formula; case; functional; remark; result
surface of amorphous Al2O3, initially clean, with HF adsorbed at an areal density of 14.4 nm⁻²; periodic surface cell, 1.11 nm² in area; r2SCAN+rVV10; "a rebuilt layer, which a real surface needn't reach; from a provisional projection; one patch of a glass that a learned potential made; the slab may be too thin"; "mean F-Al ICOHP for added F bonded to 1 Al -7.07 eV; mean ICOBI per F–Al bond, added F with 1 Al neighbors 0.56"
Al(110) surface carrying 26.7 adsorbed fluorine atoms per nm², with no termination before adsorption; periodic surface cell, 0.90 nm² in area; r2SCAN+rVV10; "a rebuilt layer, which a real surface needn't reach; from a provisional projection"; "mean F-Al ICOHP for added F bonded to 2 Al -5.08 eV; mean ICOBI per F–Al bond, added F with 2 Al neighbors 0.38"
AlN(10-10), with one NH2 on each top Al and one H on each top N, after replacing 1.1 NH2 per nm² by F; periodic surface cell, 0.93 nm² in area; r2SCAN+rVV10; from a provisional projection; "mean F-Al ICOHP for added F bonded to 1 Al -7.31 eV; mean ICOBI per F–Al bond, added F with 1 Al neighbors 0.57"